Simulation summary

- NbVO5 [Cc, #9]: r2SCAN ion-clamped dielectric constant 4.76, frequency of the lowest Γ-point optical mode 67 cm^-1, highest optical phonon frequency for q → 0 including the nonanalytic term 1012 cm^-1, mean infrared-active phonon frequency 213 cm^-1
- LaBi3Te6 [P2_1/m, #11]: r2SCAN ion-clamped dielectric constant 15.29
- K2SrP4O12 [I-4, #82]: r2SCAN ion-clamped dielectric constant 2.35, frequency of the lowest Γ-point optical mode 68 cm^-1, highest optical phonon frequency for q → 0 including the nonanalytic term 1329 cm^-1
- scheelite-type CaMoO4 [I4_1/a, #88]: PBE0 ion-clamped dielectric constant 3.50, frequency of the lowest Γ-point optical mode 115 cm^-1, highest optical phonon frequency for q → 0 including the nonanalytic term 944 cm^-1
- Sr2GaTaO6 [I4/m]: r²SCANh ion-clamped dielectric constant 4.00, frequency of the lowest Γ-point optical mode 27 cm^-1, highest optical phonon frequency for q → 0 including the nonanalytic term 871 cm^-1
- PbTm2S4 [Pnma]: HSE06 ion-clamped dielectric constant 6.75, frequency of the lowest Γ-point optical mode 15 cm^-1, highest optical phonon frequency for q → 0 including the nonanalytic term 341 cm^-1
- BaBe3O4 [P-62c, #190]: HSE06 ion-clamped dielectric constant 3.09, frequency of the lowest Γ-point optical mode 90 cm^-1, highest optical phonon frequency for q → 0 including the nonanalytic term 1068 cm^-1
- ordered PtSe0.25S0.75 [I-42m, #121]: r2SCAN ion-clamped dielectric constant 13.26, frequency of the lowest-lying optical mode 79 cm^-1, highest optical phonon frequency for q → 0 including the nonanalytic term 443 cm^-1, greatest of the three principal refractive indices 4.16, average Born effective charge of Pt -0.63 e
- Cu2Ga2Se3S [C2]: r2SCAN ion-clamped dielectric constant 8.91, frequency of the lowest Γ-point optical mode 67 cm^-1, highest optical phonon frequency for q → 0 including the nonanalytic term 349 cm^-1, mean infrared-active phonon frequency 230 cm^-1
- Ag4HgGe2S7 [Cc]: r2SCAN ion-clamped dielectric constant 7.19, frequency of the lowest Γ-point optical mode 23 cm^-1, highest optical phonon frequency for q → 0 including the nonanalytic term 420 cm^-1, maximum principal static relative permittivity 14.4
- Pr2O2Te [I4/mmm, #139]: HSE06 ion-clamped dielectric constant 6.03, frequency of the lowest Γ-point optical mode 67 cm^-1, highest optical phonon frequency for q → 0 including the nonanalytic term 541 cm^-1
- Ga2Al4O9 [C2/m, #12]: r²SCANh ion-clamped dielectric constant 3.12, frequency of the lowest Γ-point optical mode 136 cm^-1, highest optical phonon frequency for q → 0 including the nonanalytic term 904 cm^-1
- Ga2TeSe2 [I4_1md, #109]: r²SCANh ion-clamped dielectric constant 6.00, frequency of the lowest Γ-point optical mode 46 cm^-1, highest optical phonon frequency for q → 0 including the nonanalytic term 296 cm^-1
- TiSb12O20 [I23, #197]: r²SCANh ion-clamped dielectric constant 5.41, frequency of the lowest Γ-point optical mode -73 cm^-1, highest optical phonon frequency for q → 0 including the nonanalytic term 733 cm^-1
- Pb3TiO5 [P2_1, #4]: r²SCANh ion-clamped dielectric constant 4.78, frequency of the lowest Γ-point optical mode 30 cm^-1, highest optical phonon frequency for q → 0 including the nonanalytic term 792 cm^-1
- BaTe2O6 [Cmcm, #63]: r²SCANh ion-clamped dielectric constant 3.95, frequency of the lowest Γ-point optical mode 45 cm^-1, highest optical phonon frequency for q → 0 including the nonanalytic term 831 cm^-1
- pyrochlore Lu2Ti2O7: HSE06 ion-clamped dielectric constant 4.90, frequency of the lowest Γ-point optical mode -21 cm^-1, highest optical phonon frequency for q → 0 including the nonanalytic term 815 cm^-1
- pyrochlore Lu2Sn2O7: r²SCANh ion-clamped dielectric constant 3.88, frequency of the lowest Γ-point optical mode 53 cm^-1, highest optical phonon frequency for q → 0 including the nonanalytic term 781 cm^-1
- Sr2La2O5 [Cmcm]: HSE06 ion-clamped dielectric constant 3.65, frequency of the lowest Γ-point optical mode -10 cm^-1, highest optical phonon frequency for q → 0 including the nonanalytic term 521 cm^-1
- ordered Mg0.6Hg0.4Se [C2, #5]: r²SCANh ion-clamped dielectric constant 5.67, frequency of the lowest Γ-point optical mode 31 cm^-1, highest optical phonon frequency for q → 0 including the nonanalytic term 318 cm^-1
- Ga3AlO6 [R-3]: r²SCANh ion-clamped dielectric constant 3.61, frequency of the lowest Γ-point optical mode 146 cm^-1, highest optical phonon frequency for q → 0 including the nonanalytic term 775 cm^-1
- Y2BeO4 [Pnma, #62]: r2SCAN ion-clamped dielectric constant 3.52, frequency of the lowest Γ-point optical mode 74 cm^-1, highest optical phonon frequency for q → 0 including the nonanalytic term 1093 cm^-1
- ordered In0.25Al0.75Sb [P-43m, #215]: HSEsol ion-clamped dielectric constant 10.66, frequency of the lowest Γ-point optical mode 54 cm^-1, highest optical phonon frequency for q → 0 including the nonanalytic term 337 cm^-1
- Ca3CdO4 [Cmmm, #65]: r²SCAN0 ion-clamped dielectric constant 3.50, frequency of the lowest Γ-point optical mode 114 cm^-1, highest optical phonon frequency for q → 0 including the nonanalytic term 576 cm^-1